According to RPBE, diffusion of the interstitial N along the (103)[010] symmetric tilt grain boundary in C11b WSi2 (remark: not checked against measurements) has an energy of the defect at the boundary minus that of the same defect in bulk WSi$_{2}$ of -1.29 eV.